With GGA-PBEsol, we obtain for AlAg2Sc3 (P-3m1) a bulk resistivity at room temperature of 50.2 uOhm cm.
With r2SCAN+SOC, we obtain for Au2YGe2 (I4/mmm) (at 6 GPa) a volume of 18.7 Å3/atom.
With RPA@PBEsol, we obtain for ScPt2Pb (Fm-3m) (remark: doubtful: it includes the strain energy of another functional's geometry) a heat of formation of -0.71 eV/atom.
Calculations on TiYB4 (Immm) (on the lattice of YZrB4) with vdW-DF-cx yield a density of states within about 0.2 eV of the Fermi energy of 0.279 states/eV per atom.
With GGA-PBEsol, we obtain for AlB3N4 (P-4m2) (at 6 GPa) a calculated Eg of 3.12 eV.
Calculations on Cd4SSeTe2 (Cm) with HSE06 hybrid DFT yield a ρ of 5.443 g/cc, a ⟨dNN⟩ of 2.651 Å, a lattice parameter a of 14.78 Å, a b of 4.443 Å, a lattice constant c of 7.699 Å and a lattice parameter β (conventional cell) of 100.0 deg.
With PET-OMat-S (machine-learned potential), we obtain for Ti4SiC2As (P-6m2) a C44 of 132.8 GPa, a polycrystalline Poisson's ratio ν (Hill average) of 0.253, a polycrystalline P-wave velocity of 7.641 km s⁻¹, a vt (polycrystal) of 4.393 km s⁻¹ and a θD from the mean sound velocity of 615.2 K.
With SevenNet-0 (machine-learned potential), we obtain for Ba2MgO2I2 (I4/mmm) a lowest optical phonon frequency at Γ (imaginary shown as negative) of 42.71 cm-1.